Task: estimate the r²SCAN+rVV10 result for In₈SnBi₆ (space group #148).
Answer: formation energy 0.05 eV/atom

Q: What does r²SCAN give for VWMo₂ (space group #123)?
A: The formation energy is -0.10 eV/atom.

Q: What does r²SCAN give for Pd5P (space group C2/m)?
A: The formation energy is -0.34 eV/atom.

Q: What does r²SCAN give for Rh₄Sb₃Te₅ (space group #146)?
A: The formation energy is -0.52 eV/atom.

Q: What does r²SCAN+rVV10 give for Tl2TcBr6 (space group Fm-3m)?
A: The formation energy is -0.81 eV/atom.

Task: estimate the r²SCAN result for La₅AgGa₄ (space group #123).
Answer: formation energy -0.55 eV/atom

Task: estimate the r²SCAN result for ScMgZr₂ (space group #123).
Answer: formation energy 0.06 eV/atom

Task: estimate the r²SCAN+rVV10 result for C₇H₆S₄ (space group #14).
Answer: formation energy 0.04 eV/atom

Task: estimate the r²SCAN result for YPdAl₁₁ (space group #12).
Answer: formation energy -0.24 eV/atom

Task: estimate the r²SCAN result for Hf₄AgIn₅ (space group #123).
Answer: formation energy -0.21 eV/atom

Task: estimate the r²SCAN result for Sr₅VN₅ (space group #57).
Answer: formation energy -1.08 eV/atom

Task: estimate the r²SCAN result for ScMg₂Al (space group #63).
Answer: formation energy -0.20 eV/atom